Calculated properties

bare (110) surface of NiAl, ordered monolayer of the phosphonic acid C6H7O3P (R-PO(OH)2 → RPO3* + H2, R = phenyl), 3.46 molecules per nm², 2 per cell / optB88-vdW on rev-vdW-DF2 geometries (remark: not checked against measurements; the molecules pull a cation off the surface, and may etch it) / reaction energy per molecule relative to the uncoated surface and gas-phase molecules (negative = favorable) -3.49 eV